{"formula": "Sr2Pd3GeSb4", "sg": "P-4m2", "xc": "DFT-r2SCAN", "electric field gradient (EFG) Vzz at strontium nuclei [×10²¹ V/m²]": -1.36, "(Vxx − Vyy)/Vzz at the Sr site": 0.22, "absolute value of the nuclear quadrupole coupling constant of strontium [MHz]": 10.0, "highest Sr NQR frequency [MHz]": 1.66, "electric field gradient (EFG) Vzz at germanium nuclei [×10²¹ V/m²]": -10.3, "(Vxx − Vyy)/Vzz at the Ge site": 0.00}